Simulation summary

| compound | space group | system | functional | remark | result |
|---|---|---|---|---|---|
| tin-doped cubic BN (space group F-43m), 1.56% B-site substitution, 1.3×10²¹ cm⁻³ | - | neutral dopants in a periodic supercell, undoped r2SCAN lattice parameters, without SOC | LAK on r2SCAN geometries | not checked against measurements | Fermi level above the conduction band edge 0.440 eV |
| Cl/NH-terminated β-Si₃N₄(0001) (6.0 Cl/nm², 6.0 NH/nm²) | - | etch step (*N)2SiCl2 + HCl(g) → (*N)SiCl3 + *NH (HCl breaking the Si-N back bond; once the site has reacted with 1 HCl; the site also has a dative bond to *NH2), 1.50 nm² supercell | r2SCAN+rVV10 | not checked against measurements; includes the relief of any strain from the step before; other bonds change too | reaction energy (from the separated reactants to the product) -1.41 eV |
| amorphous In-Ga-Zn-O (In:Ga:Zn = 2:1:3) | - | In atom (bonded to 5 O and 1 H; to 6 O without the defect; 1.93 Å from the defect) at an O vacancy holding two H (charge 0; as two H on metals; the missing O was bonded to 2 In and 2 Zn; nearest metals In at 2.2 Å, In at 2.2 Å, Zn at 2.4 Å, Zn at 3.1 Å and Zn at 3.1 Å) | r2SCAN meta-GGA | such values missed their lab check, which had only other elements; a learned potential made the glass | quadrupole coupling C_Q of ¹¹⁵In -123 MHz; field-gradient asymmetry η 0.55 |
| Al(iPr-amd)I2 adsorbed at the Al-terminated Ni₂Al₃(101̄1) surface | - | iPr-amd: N,N'-diisopropylacetamidinate | rev-vdW-DF2 | some starts fell apart, so it may be short-lived | Al-N bond length within the adsorbate 1.96 Å; longest C-N bond length within the adsorbate 1.54 Å; Al-I bond length within the adsorbate 2.95 Å |
| ZnF₂ (110) surface | - | ligand transfer F* + Si(CH3)3(NMe2) → NMe2* + SiF(CH3)3, which hands NMe2 to a top Zn atom (originally bonded to 5 F), surface unit cell of 1.65 nm² | HSE06-D3(BJ)//r2SCAN+rVV10 | r2SCAN+rVV10 missed its lab check on barriers; a lower path may exist | activation barrier (from the adsorbed state) 1.46 eV; transition-state energy (relative to the separated reactants) 0.00 eV; reverse barrier (from the adsorbed products) 0.36 eV; overall barrier (largest rise from any state to a later one, desorption included) 1.62 eV |
| an extra Pd atom in amorphous Si3N4 | - | charge -1, Fermi level at mid-gap, mean over cells' lowest sites | HSE06 on r2SCAN geometries | not checked against measurements; a learned potential made the glass; the guest binds to a flaw of the glass in some cells; charge or spin leaves the guest in some cells; the glass settled further in some cells | solution energy (against a free Pd atom) -1.30 eV |
| Q³ α-cristobalite SiO₂(101) surface (4.9 SiOH nm⁻²) | - | loss peak (mostly the O-H stretch of weakly hydrogen-bonded OH bonded to Si; the lower in wavenumber of 2 such) in the infrared difference spectrum (after less before, reacting groups only, field normal to the surface, 20 cm-1 line width) of the step O-H* + BCl3 → O-BCl2* + HCl, 1.6 nm² supercell | r2SCAN+rVV10 | not checked against measurements; the product may have lower forms | infrared intensity lost (per cell, as that of one line of the same height) 1.0 km/mol |
| tetragonal (P42/nmc) HfO2 with N on 3.12% of the anion sites and compensating vacancies on 1.56% of the O sites | - | clamped to the polar phase's (001) plane at 0% biaxial strain, in its own lowest orientation, Hf32O61N2 cell | r2SCAN+rVV10 | the tetragonal cell is distorted, and is tetragonal only on average | mean Born effective charge of Hf 5.17 e; mean Born effective charge of O -2.60 e; mean Born effective charge of N -3.23 e |
| otherwise H-covered GaN(0001) surface at −1.5% biaxial in-plane strain | - | reaction NH3(g) + CH3* → NH2* + CH4(g) (exchange with a surface group; the molecule's H atom bonds to the surface group's C atom, and the rest of the molecule stays on the surface) at a surface Ga atom, 0.75 ML H coverage, H on an adjacent Ga, 1.02 nm² surface cell | r2SCAN+rVV10 | not checked against measurements; includes a rearrangement after desorption | desorption energy of the gaseous product -0.14 eV |
| cubic Zr-Al compound Zr₃Al | Pm3̄m | vacancy–N complex (v_Al–Nᵢ) | r2SCAN + defect scattering theory | not checked against measurements; probably only metastable against splitting into two defects | residual resistivity in the dilute limit 19.3 μΩ cm per at.% |
| Re diffusion along the Σ11 (113)[11̄0] symmetric tilt grain boundary in fcc Rh | - | - | r2SCAN meta-GGA | this method missed its lab check | migration barrier of the pair of substitutional Re and a vacancy on Rh sites (along [1-10]) 1.32 eV; migration barrier of the pair of substitutional Re and a vacancy on Rh sites (along [33-2]) 2.43 eV |
| pristine monoclinic HfO₂(001) | - | surface Hf atom (bonded to 6 O and H; 1.0 Å below the adsorbate-free surface's top heavy atom) beside reacted SiHMe3 (split into C3H9Si (on Hf and O) and H (on Hf)), adsorption density 0.95 nm⁻² | r2SCAN ΔSCF on r2SCAN+rVV10 geometries | its lab check passed, but had no case like this; the surface is metastable, as it has a lower form; its calibration, in a metal, may not carry over; other products may be lower; less sure for a transition metal in a compound | core-level Hf 4f7/2 binding energy (from the vacuum level of the adsorbate-free surface, calibrated to one measured line) 21.86 eV |